Computed values

## HfTaN₃ (R3c)
r²SCAN results
shear modulus of elasticity: 98 GPa
Young modulus: 259 GPa

## X2-scandium oxyorthosilicate (C2/c)
DD-RSH-CAM results
calculated DD-RSH-CAM Eg(min. direct) − Eg(fundamental): 0.04 eV

## CsLiAl₄Sb₂Te₄ (I4̄m2)
optB86b-vdW results
mass density: 4.34 g/cc
E_compound − E_competing phases: 26 meV atom⁻¹

## La₃AlO₆ (Cmc2₁)
HSE results
heat of formation: -3.47 eV atom⁻¹

## Ta₆CN₂ (21̄1̄1) (P3̄1m)
GGA-PBEsol results
γ_surf: 3.18 J/m^2

## Ni₂₄OsSi₇ (Pm3̄m)
GGA-PBEsol results
incompressibility: 245 GPa

## KCdAs (Pnma)
r2SCAN+rVV10 results
mean atomic volume: 25.3 Å³ per atom

## Ca₄MgSn₅F₃₀ (P1̄)
r²SCAN results
remark: or more
mh* along the heaviest direction: 50 m₀